Calculations on barium selenide (BaSe) (P6$_{3}$mc, #186) with SG4 (remark: doubtful: the cell is unstable against strain in DFT) yield an elastic tensor component C$_{11}$ of 32.57 GPa, an elastic tensor component C$_{12}$ of 48.11 GPa, an elastic tensor component C$_{13}$ of 4.27 GPa, an elastic tensor component C$_{33}$ of 42.06 GPa and an elastic tensor component C$_{44}$ of 7.97 GPa.
With DFT-PBEsol, we obtain for La6BiSbS6 (Cm) a ΔH$_{f}$ of -1.82 eV atom⁻¹.
With optPBE-vdW, we obtain for Ca2Cu2AsSb (Ama2) (remark: doubtful: it includes the strain energy of another functional's geometry) an E − E(P$\bar{6}$m2 ordering) of -8.658 meV/atom.
Calculations on MoSn$_{3}$S$_{6}$Se$_{2}$ (C2/m, #12) with DFT-r2SCAN yield a cell parameter a of 12.77 Å, a unit-cell edge length b of 7.537 Å, a lattice constant c of 7.314 Å, a ρ$_{calc}$ of 4.613 g/cc, an average distance from each atom to its closest neighbor of 2.521 Å and a lattice angle β of the conventional cell of 124.8 degrees.
With rev-vdW-DF2, we obtain for Li$_{4}$NI (P4/nmm, #129) an electron effective mass m* of 0.26 mₑ.
Calculations on Cd2AlIn3Se8 (R-3m) with MACE-MPA-0+D3(BJ) (machine-learned potential) (remark: without LO-TO splitting) yield a maximum zone-center phonon frequency (no LO-TO splitting) of 279 cm^-1.
With GAM, we obtain for RaIrPtO$_{6}$ (P$\bar{3}$1c, #163) a total magnetic moment per atom of 0.32 μB/atom.
Calculations on ordered AlAs$_{0.75}$Sb$_{0.25}$ (R3m, #160) (+2% uniaxial strain along [0001], other dimensions held) with PET-OMat-S (machine-learned potential) yield an energy relative to the unstrained structure of 3.868 meV/atom and a uniaxial normal stress (compression negative) of 2.439 GPa.